Simulation summary

Within r²SCAN, NbGe₇C₈ (P3m1) (on the lattice of NbSi7C8) is found to have an avg. NN distance rNN of 1.906 Å and an average of the 4 shortest interatomic distances from the Ge site of 1.901 Å.
Sn₄GeTe₅ (I4) (+3% biaxial strain in the (001) plane, other dimensions held) was studied in r²SCAN, where its avg. NN distance rNN equals 2.946 Å, its d_min(Te–first shell) equals 2.756 Å and its maximum distance from Te to its first-shell neighbors equals 3.618 Å.
NbB2 (R-3m) (on the lattice of MoB2) was studied in r²SCAN, where its avg. NN distance rNN equals 1.923 Å and its average of the 10 shortest interatomic distances from the Nb site equals 2.341 Å.
Within PBEsol, BaCoSeSO8 (Cm) (spins up-up-down) is found to have an avg. NN distance rNN of 1.703 Å.
Within r²SCAN, CdMgSe₂ (cadmium magnesium selenide) (P3m1) (+1.2% shear strain between [11-20] and [1-100]) is found to have an avg. NN distance rNN of 2.598 Å, a d_min(Mg–first shell) of 2.574 Å and a maximum distance from Mg to its first-shell neighbors of 2.594 Å.
Within HSE06, MgCdS₂ (magnesium cadmium sulfide) (P3m1) (+2% biaxial strain in the (10-10) plane, other dimensions held) is found to have an avg. NN distance rNN of 2.512 Å, a d_min(Mg–first shell) of 2.494 Å and a maximum distance from Mg to its first-shell neighbors of 2.512 Å.
Within PBEsol, intermetallic Co₆Cu₂FeNi (Amm2) (on the lattice of Co6Pd2FeNi) is found to have an avg. NN distance rNN of 2.497 Å and an average of the 12 shortest interatomic distances from the Cu site of 2.575 Å.
intermetallic Ni₃Au₂AgIn₂ (Amm2) (on the lattice of Ni3Au2AgBi2) was studied in r²SCAN, where its avg. NN distance rNN equals 2.690 Å and its average of the 12 shortest interatomic distances from the In site equals 2.971 Å.
Ti4ZrS10 (P-3m1) (on the lattice of Ti4ZrSe10) was studied in r2SCAN+D3(BJ), where its avg. NN distance rNN equals 2.484 Å and its average of the 3 shortest interatomic distances from the S site equals 2.484 Å.
Ca₃BiO₆ (calcium bismuth oxide) (R-3) (on the lattice of Sr3BiO6) was studied in r²SCAN, where its avg. NN distance rNN equals 2.238 Å and its average of the 6 shortest interatomic distances from the Ca site equals 2.474 Å.
Within HSE06, MgHgZn3S5 (Imm2) (on the lattice of MgHgZn3Se5) is found to have an avg. NN distance rNN of 2.505 Å and an average of the 4 shortest interatomic distances from the S site of 2.532 Å.
Within r2SCAN+D3(BJ), Sn₃SiS₄Se₄ (P2/m) (on the lattice of Sn3GeS4Se4) is found to have an avg. NN distance rNN of 2.531 Å and an average of the 6 shortest interatomic distances from the Si site of 2.465 Å.